First-principles data

We ran r2SCAN+rVV10 on the reconstructed clean β-Ga2O3(010) surface after replacement of 5.1 O atoms per nm² with 2 Cl each (surface unit cell of 1.37 nm²) (remark: a rebuilt layer, which a real surface needn't reach; from a provisional projection) and found that its bond-averaged Cl-Ga ICOHP for added Cl atoms with Ga coordination number 1 is -7.08 eV and its ⟨ICOBI⟩(Cl–Ga), added Cl, CN_Ga = 1 is 0.90.